DFT results

Within HSE06+D3(BJ)//r²SCAN+rVV10, Mo_n (n = 4) on an α-cristobalite SiO2(101) slab carrying 4.9 surface NH2 groups/nm² (most stable cluster geometry obtained, surface reaction not included) (remark: the same calculation in r2SCAN+rVV10 missed its lab check; the surface is metastable, as it has a lower form) is found to have a binding energy per atom against free atoms (positive if bound) of 2.38 eV and an energy to split into adsorbed clusters of 2 and 2 atoms of 1.79 eV.